Calculated properties

With HSE06 on r2SCAN geometries, we obtain for a Ga atom (neighbours O at 1.81, 1.84, 1.85 and 1.92 Å; nearest metal In at 3.09 Å; 2.06 Å from the defect) at an O vacancy (charge +2; the missing O was bonded to 1 In and 2 Ga; nearest metals Ga at 2.1 Å, In at 2.3 Å, Ga at 2.8 Å, In at 3.4 Å and Ga at 3.4 Å) in amorphous In-Ga oxide (In:Ga = 3:1) (remark: such values missed their lab check; a learned potential made the glass; includes a lasting rearrangement of the glass) a ⁷¹Ga QCC (C_Q) of 19.8 MHz and an asymmetry parameter of the nuclear quadrupole interaction of 0.85.

Calculations on one He atom on free-standing graphene with a six-atom hole (one ring) whose 6 rim atoms each carry one H with r2SCAN+rVV10 yield a ZPE correction to the energy of the transition state for passing through, relative to the free gas of 0.055 eV.

With LAK on r2SCAN geometries, we obtain for an In atom (with a share of the trapped electrons; neighbours O at 2.13, 2.15, 2.18 and 2.53 Å; nearest metal In at 2.82 Å; 3.31 Å from the defect) at interstitial H (charge -1; as a hydroxyl; nearest metals In at 2.3 Å, Ga at 2.5 Å, In at 2.5 Å, Ga at 2.8 Å and Zn at 3.0 Å) in amorphous InGaZnO4 (cooled at 3 K/ps) (remark: such values missed their lab check, which had only other elements; a learned potential made the glass; metals trap two of the electrons, and in HSE06 such forms are almost never as stable as charge +1) a ¹¹⁵In NMR quadrupolar coupling parameter C_Q of 379 MHz and an asymmetry parameter of the nuclear quadrupole interaction of 0.43.

Calculations on the reaction Al(CH3)2* + WOCl4* → Al(CH3)2Cl* + WOCl3* on W(110) with r2SCAN+rVV10//rev-vdW-DF2 (remark: this method puts whole depositions too far uphill) yield a reaction energy with each species adsorbed separately of -0.87 eV.

With HSE06-D3//r2SCAN+rVV10, we obtain for ZrCl4 adsorbed on bare GaN(10-10) (coverage 1.01 per nm², intact) (remark: not checked against measurements) an adsorption energy E_ads (negative = exothermic) of -4.55 eV.

With harmonic transition-state theory on optB88-vdW//rev-vdW-DF2, we obtain for the reaction CH3C(CH)CH* → CH3CCH* + CH* on Mo(321) (remark: the same calculation in rev-vdW-DF2 missed its lab check on barriers) a log10 of the forward rate constant in s⁻¹ at 200 °C of 4.9, a log10 of the forward rate constant in s⁻¹ at 300 °C of 6.3, a log10 of the forward rate constant in s⁻¹ at 400 °C of 7.3 and a 300 °C reverse rate constant per site at unit coverages, log10(k/s⁻¹) of 1.2.

With detailed balance with unit sticking on r2SCAN+rVV10//rev-vdW-DF2, we obtain for Rh(EtCp)(cod) adsorbed on Rh(211) (cod: 1,5-cyclooctadiene) (remark: the same calculation in rev-vdW-DF2 missed its lab check on binding energies; some starts fell apart, so it may be short-lived; the slab's lower magnetic state isn't used) a common logarithm of the desorption rate coefficient k_des in s⁻¹ at 200 °C of -23.3, a common logarithm of the desorption rate coefficient k_des in s⁻¹ at 300 °C of -15.9 and a common logarithm of the desorption rate coefficient k_des in s⁻¹ at 400 °C of -10.8.

With RPBE, we obtain for the Cu monomer on a monolayer of Ag strained pseudomorphically to Pt(111) (remark: the same calculation in r2SCAN+rVV10 missed its lab check on metal adatoms; the added element's arrangement is assumed) an adsorption energy relative to the free atom (negative = bound) of -2.072 eV.